Q: What does DFT-PBEsol give for GaIn3SeTe3 (space group P1)?
A: The V/N is 26.8 Å³ per atom.